First-principles data

Si4GeSn3 (space group R3m), +2% biaxial strain in the (0001) plane, other dimensions held; GGA-PBEsol (remark: without LO-TO splitting); highest optical phonon frequency at Γ: 434 cm-1